{"compound": "Y4CdSe7", "space_group": "Cm, monoclinic", "method": "PET-OMat-S (machine-learned potential)", "K_0 [GPa]": 60}
{"compound": "Sn2PtEuSi", "space_group": "I4mm, tetragonal", "method": "r2SCAN meta-GGA", "shear sound speed (polycrystalline) [km/s]": 1.966, "Debye characteristic temperature from elastic data [K]": 230.8}
{"compound": "Ga4Mo3VHf4", "space_group": "I-42m, tetragonal", "method": "DFT (PBEsol)", "E_form [eV per atom]": -0.40}
{"compound": "CuIrTi", "space_group": "Cmcm, orthorhombic", "system": "P = 7.5 GPa", "method": "HSEsol", "volume [A^3/atom]": 13.2}
{"compound": "Y2AlSi2", "space_group": "Immm", "method": "DFT (PBEsol)", "E_form [eV per atom]": -0.80}
{"compound": "Sn2SiGeO8", "space_group": "I-4m2, tetragonal", "method": "HISS", "lowest optical phonon frequency at Γ (imaginary shown as negative) [cm-1]": 108.4}
{"compound": "TiAl3-type InPd3", "space_group": "I4/mmm, tetragonal", "method": "vdW-DF2", "N(E) within ~0.2 eV of E_F [states/eV per atom]": 0.418, "Fermi-surface average of v_F [10⁵ m/s]": 6.305}
{"compound": "Mo2WTaP4", "space_group": "Amm2, orthorhombic", "method": "TPSS", "remark": "doubtful: it includes the strain energy of another functional's geometry", "E_form [eV per atom]": -0.65}